formula	space group	theory	shear modulus (Hill average) [GPa]	Young's modulus (Hill average) [GPa]	elastic constant C11 [GPa]	elastic constant C12 [GPa]	elastic constant C13 [GPa]	elastic constant C33 [GPa]
Ca2AuPd	No. 123	MACE-MPA-0 (machine-learned potential)	22.81	59.63	83.12	33.30	38.29	78.32
Pb2AlTaO6	No. 148	MACE-MPA-0 (machine-learned potential)	80.37	207.7	285.9	113.5	99.42	299.8